1. PbN3Cl (space group P21/m): GGA-PBEsol (remark: doubtful) CBM effective mass 0.99 m0
2. BaLaPSe (space group R3m), on the lattice of SrLaPSe: LAK CBM effective mass 0.38 m0
3. NaCdCO3F (space group P-6m2): BLYP CBM effective mass 0.42 m0
4. Cs3TaO4 (space group Imm2): GGA-PBEsol CBM effective mass 0.49 m0
5. InAl5As4P2 (space group P3m1): GGA-PBEsol CBM effective mass 0.39 m0
6. CsAuS2 (space group Cmcm): r²SCAN CBM effective mass 0.73 m0
7. BaSr2Ca3O6 (space group C2): r²SCAN CBM effective mass 0.46 m0
8. chalcopyrite silver aluminum telluride, +3% biaxial strain in the (100) plane, other dimensions held: mBJ CBM effective mass 0.18 m0
9. CaPb2Te3 (space group Immm): WC CBM effective mass 0.16 m0
10. Ta4Ir5P5 (space group I-4), at 2 GPa: GGA-PBEsol (remark: doubtful) CBM effective mass 0.37 m0
11. CsLuCl2Br2 (space group R3m), at 2 GPa: AM05 (remark: doubtful) CBM effective mass 1.48 m0
12. LuAgO2 (space group P63/mmc), +2.25% shear strain between [0001] and [1-100]: r²SCAN CBM effective mass 0.52 m0
13. Mg2PSb3 (space group Cmc21): GAM (remark: doubtful) CBM effective mass 0.53 m0
14. Na2CdGeO4 (space group I-4): rMGGAC CBM effective mass 0.38 m0
15. Ba2MgBi2 (space group Cmc21): BLYP CBM effective mass 0.09 m0
16. BaNiO2 (space group Cmcm), +2.4% biaxial strain in the (100) plane: AK13 (remark: doubtful) CBM effective mass 2.23 m0
17. C6N6O3 (space group P21), +2.25% biaxial strain in the (001) plane: r2SCAN+rVV10 (remark: doubtful: the cell may not be fully relaxed) CBM effective mass 2.61 m0
18. C20H28Se4 (space group P-1): rVV10 CBM effective mass 1.36 m0
19. carbon disulfide (space group P42/mnm), at 1 GPa: HSE CBM effective mass 0.89 m0
20. CdI2-type hafnium diselenide, +3% uniaxial strain along [0001], other dimensions held: MN12-SX CBM effective mass 0.52 m0
21. Sr2LiAuO4 (space group P4/mmm): r²SCAN CBM effective mass 1.09 m0
22. KAuCdS2 (space group P2/c), +1% uniaxial strain along [100], other dimensions held: GGA-PBEsol CBM effective mass 0.41 m0
23. urea phase I (CH4N2O), at 6 GPa: r2SCAN+rVV10 CBM effective mass 0.72 m0
24. CaAg2SnSe4 (space group I-42m), on the lattice of CaAg2SnS4: r²SCAN CBM effective mass 0.20 m0
25. brookite (titanium dioxide): GGA-PBEsol CBM effective mass 1.37 m0; vs experimental value: TiO2 (anatase, I41/amd): electron mass 1 m_e (single crystal)
26. AgSc4AlSe8 (space group P-42m), -1.2% uniaxial strain along [100]: GGA-PBEsol CBM effective mass 2.91 m0
27. C10H11NTe (space group P-1), at 2 GPa: HSE06+D3(BJ) CBM effective mass 1.57 m0
28. In3GaP4 (space group Amm2): GLLB-SC CBM effective mass 0.10 m0
29. MgCdSn4O6 (space group Pm): r2SCAN+D3(BJ) (remark: doubtful: the gap is so narrow that the bands may be inverted) CBM effective mass 0.72 m0
30. Ta2SnO6 (space group C2/c), at 5 GPa: r²SCAN (remark: doubtful) CBM effective mass 1.53 m0
31. Rb2PdH6 (space group Fm-3m): vdW-DF-C09 CBM effective mass 0.86 m0
32. C2INO (space group P-1): vdW-DF-C09 CBM effective mass 2.16 m0